Zr₄CoGe (P4/mcc, No. 124) / DFT-r2SCAN / quadrupole coupling size (Co) 24.7 MHz / highest NQR line (Co) 5.30 MHz / field gradient Vzz (Ge) 13.5 ×10²¹ V/m² / field gradient's asymmetry (Ge) 0.00 / quadrupole coupling size (Ge) 64.1 MHz / highest NQR line (Ge) 10.7 MHz